DFT results

Within rMS-RPBEl, the (001) surface of Ti6C2O (P42/mnm, no. 136) (4.6 Å thick film) is found to have a DOS within ~0.2 eV of EF of 1.000 states/eV per atom.
Silicon at the aluminum position in Sc2GaAlN4 (Cm, no. 8) (1 of 4 replaced) was studied in r2SCAN+D3(BJ)-ATM, where its total spin moment ms of the cell equals 1 μ_B and its largest on-site spin moment equals 0.087 μ_B.
Within DFT-HSE06, V3CrAl2C2 (P3m1, no. 156) (remark: doubtful: it includes the strain energy of another functional's geometry) is found to have a formation energy per atom of -0.40 eV per atom.
Iodine at the selenium position in MgAgSe2O6 (C2/m, no. 12) (1 of 6 replaced) was studied in AM05 (remark: doubtful: it includes the strain energy of another functional's geometry), where its substitution energy E_sub equals 1.58 eV.
Within DFT-HSE06, a neutral Zn-on-Ag antisite in Zr4AgZn (P4/mmm) (24-atom cell) is found to have a DOS within ~0.4 eV of EF of 0.595 states/eV per atom.
Ta13Nb3 (Amm2, no. 38) was studied in DFT-r2SCAN, where its cell length a equals 6.610 Å, its cell parameter along the b axis equals 9.352 Å and its c-axis length equals 9.353 Å.
Within r2SCAN+SOC, tantalum at the niobium position (14-fold site) in Nb6CP2 (C2/m, no. 12) (1 of 18 replaced) is found to have a substitution energy E_sub of 0.08 eV.
A neutral missing selenium atom (site 2 of 3) in Cd5SSe3Te (Cm, no. 8) (30-atom supercell, referenced to the pure elements) was studied in r2SCAN+rVV10, where its energy of formation equals 3.02 eV.
Within r2SCAN-L, Ti2Rh (I4/mmm) is found to have a theoretical bandgap of 0.00 eV. Measurements on Ti2Rh (phase not stated) find a band gap of 0 eV (a metal, no gap).
Within DFT-PBEsol, the (001) surface of LaO3 (Cmcm, no. 63) (10.4 Å thick film) is found to have an E_vac − EF of 4.56 eV.
Within DFT-PBEsol, Co3NiAg2Al15 (Cm, no. 8) is found to have a cell volume per atom of 14.6 Å³/atom.
Within DFT-PBEsol, the (010) surface of barium diazide (P21/m, no. 11) (4.3 Å thick film) is found to have an ionization potential (IP) of 5.75 eV.
Nitrogen at the oxygen position (3-fold site) in MgNi4O8 (R-3m, no. 166) (1 of 16 replaced) was studied in optPBE-vdW (remark: not the ground state; doubtful), where its substitution energy E_sub equals 3.16 eV.
Within DFT-r2SCAN, the (110) surface of Sc6S5 (C2/m, no. 12) (15.5 Å thick film) is found to have an E_vac − EF of 2.91 eV.
The (110) surface of MoMnIrSi (F-43m, no. 216) (8.4 Å thick film) was studied in DFT-PBEsol (remark: doubtful), where its DOS within ~0.2 eV of EF equals 0.713 states/eV per atom, its spin polarization around the Fermi energy equals 8.33 % and its largest on-site spin moment equals 2.965 μ_B.
Within rMS-RPBEl, a neutral palladium-on-zirconium antisite (site 2 of 2) in ZrPdAs (P63/mmc, no. 194) (36-atom supercell, referenced to the pure elements) (remark: doubtful: it includes the strain energy of another functional's geometry) is found to have an energy of formation of 2.45 eV.
Within DFT-r2SCAN, a film with its surfaces parallel to the (110) planes of YZr2Ga (thickness: approx. 8 Å, indexing: ordered cell) is found to have a theoretical bandgap of 0.00 eV.
Within DFT-HSE06, the (100) surface of Co3Ag2Cu2 (I4mm, no. 107) (4.0 Å thick film) is found to have a theoretical bandgap of 0.00 eV.
A two-dimensional structure of SbSeCl (C2/m, no. 12) (4-layer slab) was studied in PBEsol+D3(BJ), where its ionization potential (IP) equals 5.95 eV.
Within DFT-r2SCAN, the (110) surface of MgScPtAu (F-43m, no. 216) (4.6 Å thick film) is found to have a surface energy γ of 1.17 J/m².
Within DFT-r2SCAN, the (100) surface of Y4SiSe3 (I4/mmm) (11.4 Å film) (remark: doubtful) is found to have an E_vac − EF of 2.77 eV.
PdPtCo2Ge2 (P4mm, no. 99) was studied in DFT-PBEsol, where its DOS within ~0.4 eV of EF equals 0.982 states/eV per atom, its spin polarization around the Fermi energy equals -35.14 % and its largest on-site spin moment equals 0.436 μ_B.
A neutral missing molybdenum atom in Zr2MoSi2 (P4/mbm, no. 127) (30-atom supercell, referenced to the pure elements) was studied in MS-PBEl (remark: doubtful: it includes the strain energy of another functional's geometry), where its energy of formation equals 2.46 eV.
Within MACE-MPA-0 (machine-learned potential), La3Co2Ga3 (C2/m, no. 12) is found to have a Voigt–Reuss–Hill shear modulus of 34.16 GPa, a Hill-averaged Young's modulus of 86.97 GPa, a Poisson's ratio from the Hill-averaged bulk and shear moduli of 0.273, a vL (polycrystal) of 3.929 km/s, a transverse wave speed cT in a polycrystalline solid of 2.195 km/s and a θD from the mean sound velocity of 260.5 K.